Calculated properties

compound & space group & theory & remark & ΔE_mix vs. F-43m GaAs and F-43m GaN [meV atom⁻¹] \\
\hline
AsGa2N & #115 & DFT (r2SCAN) & doubtful: it includes the strain energy of another functional's geometry & 343.2 \\
As3Ga4N & #215 & DFT (r2SCAN) & doubtful: it includes the strain energy of another functional's geometry & 217.8 \\